Computed values

Ti4AlInN2 (P-6m2), 1 + 1 superlattice | r2SCAN | DOS near E<sub>F</sub> (about ±0.4 eV) 0.454 states/eV per atom
Zr<sub>2</sub>CN (#187) | LDA | DOS near E<sub>F</sub> (about ±0.4 eV) 0.266 states/eV per atom
TaWMo<sub>2</sub>P<sub>4</sub> (#25) | PBEsol | DOS near E<sub>F</sub> (about ±0.4 eV) 0.433 states/eV per atom
V<sub>2</sub>NbCN<sub>2</sub> (#38) | PBEsol | DOS near E<sub>F</sub> (about ±0.4 eV) 0.371 states/eV per atom
ferrite (Fe) | r2SCAN | DOS near E<sub>F</sub> (about ±0.4 eV) 0.661 states/eV per atom | spin polarization P close to the Fermi level -65.46 % | largest atomic spin magnetic moment 2.859 Bohr magnetons; vs experiment: ordered moment = 2.22 μB (bcc, for Fe, polarised neutron diffraction)
CoCuIn (#156) | SCAN | DOS near E<sub>F</sub> (about ±0.4 eV) 0.652 states/eV per atom | spin polarization P close to the Fermi level -43.46 % | largest atomic spin magnetic moment 1.589 Bohr magnetons
α-Ti | revPBE | DOS near E<sub>F</sub> (about ±0.4 eV) 1.274 states/eV per atom
TiNbCuRuAl4 (P-4m2), 2 + 2 superlattice | PBEsol | DOS near E<sub>F</sub> (about ±0.4 eV) 0.626 states/eV per atom